## Si0.5Ge0.5(100)-(2×1), with one H on each dimer atom, etch step H(g) → H (on its neighbour Ge), with the surface's Ge-Ge parted (the first reaction of H• near the Si-Ge back bond of (*Ge)(*Si)SiH2; once the site has reacted with 1 H2), at a site where one Ge atom starts bonded to Si at 2.39, Ge at 2.43, Ge at 2.44, Ge at 2.45 Å, 1.22 nm² cell
r²SCAN+rVV10 results
remark: not checked against measurements; one random arrangement of the alloy
reaction energy (from the separated reactants to the product): -0.89 eV

## gaseous H2S, name: hydrogen sulfide
PBE0-D3(BJ)//ωB97X-D3(BJ) results
remark: not checked against measurements
adiabatic ionization energy: 10.31 eV

## amorphous In-Ga oxide (In:Ga = 1:1), Ga atom (bonded to 4 O; 3.46 Å from the defect) at an O vacancy (charge +2; the missing O was bonded to 2 In and 1 Ga; nearest metals In at 2.2 Å, In at 2.2 Å, Ga at 2.3 Å, Ga at 3.5 Å and Ga at 3.5 Å)
LAK on r²SCAN geometries results
remark: such values missed their lab check; a learned potential made the glass
quadrupole coupling C_Q of ⁷¹Ga: 17.5 MHz

## atomic O adlayer on Si-terminated Mo<sub>3</sub>Si(110), surface cell area 1.35 nm²
RPBE//rev-vdW-DF2 results
remark: not checked against measurements; the surface itself rearranges
mean formation energy per adsorbate (11.8 per nm², against O2(g)): -2.76 eV
mean formation energy per adsorbate (14.8 per nm², against O2(g)): -2.67 eV
mean formation energy per adsorbate (16.3 per nm², against O2(g)): -2.57 eV
mean formation energy per adsorbate (20.7 per nm², against O2(g)): -2.32 eV

## fluorinated monoclinic HfO2(-111), with 18.3 F per nm², recoil ejection of O from the surface, kick 25° from the outward normal at a random open azimuth to the O atom, which has 3 O-Hf bonds to the surface and lies 1.84 Å below the highest atom, 1.31 nm² cell at 0 K
PBEsol on r²SCAN geometries results
remark: not checked against measurements
frozen-atom removal energy (to take neutral O far away with every atom frozen): 10.17 eV

## HCN adsorbed on Sc/Si-terminated ScSi(010) (axes c < a < b)
r²SCAN+rVV10//rev-vdW-DF2 results
remark: the same calculation in rev-vdW-DF2 missed its lab check on binding energies
harmonic free energy of adsorption at 10 Pa (200 °C): -0.70 eV
harmonic free energy of adsorption at 10 Pa (300 °C): -0.46 eV
harmonic free energy of adsorption at 10 Pa (400 °C): -0.22 eV

## α-cristobalite SiO<sub>2</sub>(101) surface with 4.9 single silanols/nm², etch step (*O)3Si(SH) + H2O(g) → (*O)2Si(OH)(SH) + *OH (H2O breaking the Si-O back bond), 1.63 nm² surface cell
HSE06-D3(BJ)//r²SCAN+rVV10 with a ωB97M-V cluster correction results
remark: r2SCAN+rVV10 missed its lab check on barriers
activation barrier (from the adsorbed state): 1.88 eV
transition-state energy (relative to the separated reactants): 1.32 eV
reverse barrier: 0.35 eV

## bulk ZnCl2 (Pna21), etch reaction ZnCl2(s) + 2 N2H4(g) → ZnCl2(N2H4)2(g)
rev-vdW-DF2//r²SCAN+rVV10 results
remark: only r2SCAN+rVV10 has a lab check's verdict
overall reaction energy per atom removed: -0.54 eV

## (10-10) face of AlN whose topmost Al atoms each carry one NH<sub>2</sub> and whose topmost N atoms each carry one H, band of the Hf-Cl stretch of Cl bonded to Hf (one mode per cell) at the reacting site after the step N-H* + HfCl4 → N-HfCl3* + HCl, cell area 0.9 nm²
r²SCAN+rVV10 results
remark: noisy force constants; the product may have lower forms
Cartesian force constant between the bond's two atoms (along the bond): 12.4 eV/Å²

## diffusion of the Al vacancy along the Σ3 (112)[1-10] symmetric tilt grain boundary in L12 Al3Sc
GGA-PBEsol results
remark: not checked against measurements
migration barrier (along [1-10]): 0.90 eV
migration barrier (along [11-1]): 0.79 eV
migration barrier in the easiest direction minus the bulk's: -0.20 eV
migration barrier in the easiest direction minus the bulk's, plus the segregation energy: -0.40 eV

## NH2 adsorbed on Ir(211) precovered with 9.1 NH per nm², 1.09 nm² cell
rev-vdW-DF2 results
remark: the layer rearranges into a higher form than its reference, and a lower one may exist
net Bader charge on the adsorbate: -0.25 e
work function change on adsorption: -0.25 eV
highest harmonic wavenumber of the adsorbate: 3422 cm-1

## the gas-phase dissociation InFI2⁺ → InFI⁺ + I
ωB97M-V//ωB97X-D3(BJ) results
remark: not checked against measurements
dissociation energy at 0 K: 0.74 eV